First-principles data

[B3LYP-D4/C-PCM] the intermediate in the aqueous cleavage of the Ga-O bond of GaCl2(H2O)-OGa(OH)2(H2O) (a cluster model of Ga2O3) by F⁻, 3 further explicit waters, etchant at 1 mol/L, a path on which the metal first binds the new group; at this point: with the bond whole and a new group other than water on the metal: Ga–O distance to the leaving group = 1.871 angstrom, interatomic distance between Ga and F in the new bond = 1.830 angstrom, angle between the newly formed bond and the leaving-group bond = 107 deg
[ωB97X-D3(BJ)] homogeneous gas-phase protolytic reaction between Ga(C2H5)2(CH3O) and CH3OH producing Ga(C2H5)(CH3O)2 and C2H6: Ga-O distance (new bond, first product) = 1.79 angstrom, Mayer bond order (MBO) of the newly formed Ga–O bond in the first product = 1.04, Hirshfeld stockholder charge on the first product's gallium atom = 0.60 e, new H–C bond length in the second product = 1.10 angstrom, Mayer bond index for the H-C bond formed in the second product = 0.98
[ωB97X-D3(BJ)] homogeneous gas-phase protolytic reaction between Ga(OH)2F and H2O producing Ga(OH)3 and HF: Ga-O distance (new bond, first product) = 1.78 angstrom, Mayer bond order (MBO) of the newly formed Ga–O bond in the first product = 1.16, Hirshfeld stockholder charge on the first product's gallium atom = 0.69 e, new H–F bond length in the second product = 0.93 angstrom, Mayer bond index for the H-F bond formed in the second product = 0.97